Simulation summary

Ga5NP3As in Imm2, No. 44 was studied in GGA-PBEsol, where its average volume per atom equals 18.5 Å3/atom.
TaNbCo3Cu in R3m, No. 160 (-1.5% isotropic strain within the (0001) plane) was studied in PET-OMat-S (machine-learned potential), where its lowest Γ-point phonon frequency excluding acoustic modes (imaginary reported as negative) equals 29.38 1/cm.